formula  symmetry  system  method  change in volume per atom [%]
tetragonal Ca2InPd  No. 123  mercury replacing indium (Hg_{In}), 1 in 8  r2SCAN meta-GGA  -0.512
cubic La2O7Zr2  No. 227  silicon replacing oxygen (Si_{O}) (next to 4 La), 1 in 28  r2SCAN meta-GGA  4.370